Computed values

| compound | functional | remark | log10 of the forward rate constant in s⁻¹ (200 °C) | log10 of the forward rate constant in s⁻¹ (300 °C) | log10 of the forward rate constant in s⁻¹ (400 °C) | log10 of the backward rate constant in s⁻¹ (300 °C, per site at unit coverages) |
|---|---|---|---|---|---|---|
| elementary step CH3CH(CH3)NC(CH2)NC(CH3)CH3* → CH3CH(CH3)NC(CH2)NC(CH2)CH3* + H* on the Al/Cu-terminated η2-CuAl(001) surface, with cell axes ordered b < c < a | harmonic transition-state theory on rev-vdW-DF2 | this method missed its lab check on barriers; the barrier may be far too high, as the path may not begin at the reactant's lowest pose | 5.9 | 7.2 | 8.1 | 3.2 |
| CHN(CH)CH2CH2N(a) → CHN(CH)CH2CHN(a) + H(a) on CoSi2(110)-Co/Si | harmonic transition-state theory on r2SCAN+rVV10//rev-vdW-DF2 | the same calculation in rev-vdW-DF2 missed its lab check on barriers | -0.5 | 1.9 | 3.6 | 8.2 |